First-principles data

Q: What does DFT (r2SCAN) give for the (100) MgZrF6 surface in Fm-3m (a half-occupied layer of F termination above MgZrF4, from the bulk band edges)?
A: The E_vac − E_VBM is 10.69 eV.

Task: estimate the DFT (r2SCAN) result for the (10-1) LaTiF7 surface in P21/c (La termination above 2 F, from the bulk band edges).
Answer: E_vac − E_VBM 9.64 eV